Crystal & Symmetry & Method & Formation energy [eV/atom] \\
\hline
MgCrSi₄O₁₀ & P4/ncc & r2SCAN+U & -2.9 \\
wurtzite-derived Mg₂SbN₃ & - & r2SCAN+rVV10 & -0.6 \\
ilmenite-type CdGeO₃ & - & rev-vdW-DF2 & -1.6 \\
As2Te2Se & R-3m & rev-vdW-DF2 & -0.1 \\
Sc₆Se₅ & P3̄m1 & DFT-r2SCAN & -1.6 \\
Co₃B & I4̄ & DFT-r2SCAN & -0.1 \\
Hf₄PdC₃ & R3̄m & r2SCAN+rVV10 & -1.0 \\
Na₃AgS₂ & R3̄c & DFT-HSE06 & -0.9 \\
YV₃O₉ & P2₁/m & DFT-HSE06 & -2.7 \\
PbBiO2I & I4mm & HSE06+D3 & -1.1 \\
GeSb3Se6 & R3 & vdW-DF-cx & -0.1 \\
YRe2SiC & Pnma & DFT-PBEsol & -0.5 \\